Simulation summary

| Crystal | Symmetry | Case | Method | Energy to give off solid Cs [eV per Cs atom] | Mass fraction released as Cs in the first step [%] |
|---|---|---|---|---|---|
| As₁₀Cs₁₀Mg₇Zn₃ | C222 | species: Cs | r2SCAN+rVV10 | 1.09 | 19.0 |